{"formula": "CuAgCo2 (110) surface", "sg": "P4mm", "case": "5.7 Å film", "xc": "PBE", "avg. NN distance r_NN [Å]": 2.459, "film thickness (nucleus to nucleus) [Å]": 4.223, "shortest interatomic distance d_min [Å]": 2.282}
{"formula": "CdTe", "case": "(110) film, about 14 Å thick, with Se for the outermost Te", "xc": "PBEsol", "avg. NN distance r_NN [Å]": 2.699, "thickness between the outermost atoms [Å]": 11.39, "nearest-neighbour separation between a substitutional atom and the host film [Å]": 2.614}
{"formula": "lutecium (0001) surface", "sg": "P6_3/mmc", "case": "10.9 Å film", "xc": "PBE", "avg. NN distance r_NN [Å]": 3.370, "film thickness (nucleus to nucleus) [Å]": 8.152, "shortest interatomic distance d_min [Å]": 3.370}
{"formula": "ordered TiSi0.5Ge0.5 (010) surface", "sg": "C2/m", "case": "5.4 Å film", "xc": "PBEsol", "avg. NN distance r_NN [Å]": 2.616, "film thickness (nucleus to nucleus) [Å]": 3.870, "shortest interatomic distance d_min [Å]": 2.579}
{"formula": "Zn2HfBa (110) surface", "sg": "P4/mmm", "case": "5.0 Å film", "xc": "PBE", "avg. NN distance r_NN [Å]": 2.883, "film thickness (nucleus to nucleus) [Å]": 3.631, "shortest interatomic distance d_min [Å]": 2.686}
{"formula": "L11 CuNi (10-10) surface", "case": "5.0 Å film", "xc": "PBEsol", "avg. NN distance r_NN [Å]": 2.404, "film thickness (nucleus to nucleus) [Å]": 4.203, "shortest interatomic distance d_min [Å]": 2.351}
{"formula": "ordered Hg0.8Zn0.2Te (11-20) surface", "sg": "R3m", "case": "9.1 Å film", "xc": "r2SCAN", "avg. NN distance r_NN [Å]": 2.726, "film thickness (nucleus to nucleus) [Å]": 7.626, "shortest interatomic distance d_min [Å]": 2.599}
{"formula": "tantalum mononitride", "case": "slab model of the (11-20) surface, about 7 Å thick, with Nb for the outermost Ta", "xc": "PBE", "avg. NN distance r_NN [Å]": 2.154, "thickness between the outermost atoms [Å]": 5.734, "nearest-neighbour separation between a substitutional atom and the host film [Å]": 2.071}
{"formula": "NiIrSi2", "case": "slab model of the (010) surface, about 12 Å thick (on the ordered crystal's own axes), with Co for the outermost Ir", "xc": "PBE", "avg. NN distance r_NN [Å]": 2.300, "thickness between the outermost atoms [Å]": 10.44, "nearest-neighbour separation between a substitutional atom and the host film [Å]": 2.238}
{"formula": "RuCo3Ni2", "sg": "Pmmm", "case": "(110) surface, 4.1 Å film", "xc": "PBEsol", "avg. NN distance r_NN [Å]": 2.389, "film thickness (nucleus to nucleus) [Å]": 2.064, "shortest interatomic distance d_min [Å]": 2.348}
{"formula": "rock-salt LaP", "sg": "Fm-3m", "case": "(001) surface, 12.1 Å film", "xc": "PBE", "avg. NN distance r_NN [Å]": 2.952, "film thickness (nucleus to nucleus) [Å]": 8.972, "shortest interatomic distance d_min [Å]": 2.928}
{"formula": "Al6As4SbP (010) surface", "sg": "Cm", "case": "12.3 Å film", "xc": "PBE", "avg. NN distance r_NN [Å]": 2.452, "film thickness (nucleus to nucleus) [Å]": 10.77, "shortest interatomic distance d_min [Å]": 2.391}
{"formula": "Ni2Pd (100) surface", "sg": "Immm", "case": "6.6 Å film", "xc": "PBE", "avg. NN distance r_NN [Å]": 2.475, "film thickness (nucleus to nucleus) [Å]": 5.322, "shortest interatomic distance d_min [Å]": 2.435}
{"formula": "NbTiO4 (100) surface", "sg": "I-4m2", "case": "7.8 Å film", "xc": "PBEsol", "avg. NN distance r_NN [Å]": 1.878, "film thickness (nucleus to nucleus) [Å]": 6.207, "shortest interatomic distance d_min [Å]": 1.782}
{"formula": "NbW2MoSi8", "sg": "Cmmm", "case": "(010) surface, 7.9 Å film", "xc": "PBEsol", "avg. NN distance r_NN [Å]": 2.524, "film thickness (nucleus to nucleus) [Å]": 6.424, "shortest interatomic distance d_min [Å]": 2.494}
{"formula": "W2Ta (001) surface", "sg": "Fmmm", "case": "20.3 Å film", "xc": "PBEsol", "avg. NN distance r_NN [Å]": 2.717, "film thickness (nucleus to nucleus) [Å]": 17.92, "shortest interatomic distance d_min [Å]": 2.702}
{"formula": "SnHfS2Se2", "sg": "Pm", "case": "nanosheet, 3 layers", "xc": "PBE+D3(BJ)", "avg. NN distance r_NN [Å]": 2.582, "thickness between the outermost atoms [Å]": 15.09, "average layer-to-layer distance [Å]": 5.992}
{"formula": "NiPdSi (10-10) surface", "sg": "P-62m", "case": "5.3 Å film", "xc": "PBEsol", "avg. NN distance r_NN [Å]": 2.312, "film thickness (nucleus to nucleus) [Å]": 3.916, "shortest interatomic distance d_min [Å]": 2.267}
{"formula": "chalcopyrite copper indium selenide (110) surface", "sg": "I-42d", "case": "4.1 Å film", "xc": "PBEsol", "avg. NN distance r_NN [Å]": 2.421, "film thickness (nucleus to nucleus) [Å]": 2.692, "shortest interatomic distance d_min [Å]": 2.318}
{"formula": "HfZrO4", "sg": "Pmmn", "case": "(100) surface, 3.6 Å film", "xc": "PBEsol", "avg. NN distance r_NN [Å]": 1.980, "film thickness (nucleus to nucleus) [Å]": 1.907, "shortest interatomic distance d_min [Å]": 1.975}
{"formula": "ordered Ta0.5Nb0.5Ga3 (010) surface", "sg": "C2/m", "case": "7.7 Å film", "xc": "PBE", "avg. NN distance r_NN [Å]": 2.648, "film thickness (nucleus to nucleus) [Å]": 6.090, "shortest interatomic distance d_min [Å]": 2.618}
{"formula": "aluminium arsenide", "case": "slab model of the (110) surface, about 14 Å thick, with N for the outermost As", "xc": "PBEsol", "avg. NN distance r_NN [Å]": 2.236, "thickness between the outermost atoms [Å]": 10.65, "nearest-neighbour separation between a substitutional atom and the host film [Å]": 1.860}
{"formula": "MnWO4", "sg": "P2/c", "case": "(001) surface, 10.0 Å film", "xc": "PBEsol", "avg. NN distance r_NN [Å]": 1.861, "film thickness (nucleus to nucleus) [Å]": 9.469, "shortest interatomic distance d_min [Å]": 1.779}
{"formula": "NiPdGe2 (100) surface", "sg": "Pmn2_1", "case": "3.6 Å film", "xc": "PBE", "avg. NN distance r_NN [Å]": 2.478, "film thickness (nucleus to nucleus) [Å]": 2.723, "shortest interatomic distance d_min [Å]": 2.478}